Calculated properties

gaseous RuBr2(CO)4, name: dibromotetracarbonylruthenium by ωB97M-V//ωB97X-D3(BJ) -> Ru 4d AO contribution to the excess-electron MO (fragmented anion) 45 %, C 2p AO contribution to the excess-electron MO (fragmented anion) 15 %, C 2s AO contribution to the excess-electron MO (fragmented anion) 14 %, Br 4p AO contribution to the excess-electron MO (fragmented anion) 12 %, O 2p AO contribution to the excess-electron MO (fragmented anion) 7 %, portion of the attached electron's MO in the fragmented anion not spanned by the occupied free-atom shells 6 %